First-principles data

formula  space group  case  theory  result  measured
CoRu3NbTi3  Amm2  cobalt-site manganese, 1 in 4  DFT (PBEsol)  a 3.050 Å; length of lattice vector b 8.639 Å; unit cell dimension c 8.598 Å; avg. dopant–NN distance (14 neighbors) 2.796 Å; volumetric strain based on volume per atom -0.157 %  -
Nb2C  P-3m1  -  r2SCAN meta-GGA  a 3.132 Å; unit cell dimension c 4.979 Å  a = 3.128, c = 4.974 Å (Mo2C type, pseudohexagonal)
Ni2PuSi2  I4/mmm  plutonium-site zirconium, 1 in 8  DFT (PBEsol)  a 3.859 Å; unit cell dimension c 9.662 Å; avg. dopant–NN distance (16 neighbors) 3.013 Å; volumetric strain based on volume per atom -1.006 %  -
BiAuSrSe3  P2_1/m  -  r2SCAN meta-GGA  a 8.378 Å; length of lattice vector b 4.094 Å; unit cell dimension c 10.04 Å; mass density 7.599 g cm⁻³; mean nearest-neighbor separation 2.772 Å; conventional unit cell angle β 112.0 °  -
Pb7STe6  P-1  In substituting for Pb (site 4 of 4), 1 in 14  r2SCAN meta-GGA  a 4.563 Å; length of lattice vector b 7.883 Å; unit cell dimension c 13.63 Å; avg. dopant–NN distance (6 neighbors) 3.088 Å; volumetric strain based on volume per atom -0.694 %  -
Rh4SrP3  P4/mmm  -  r2SCAN meta-GGA  a 3.919 Å; unit cell dimension c 8.668 Å  -
BaThP2O8  C2/c  -  HSE06 hybrid DFT  a 12.75 Å; length of lattice vector b 5.448 Å; unit cell dimension c 9.628 Å  -
δ-Al3Pd2  -  -  r2SCAN meta-GGA  a 4.214 Å; unit cell dimension c 5.167 Å  a = 4.216, c = 5.166 Å (hexagonal, X-ray diffraction)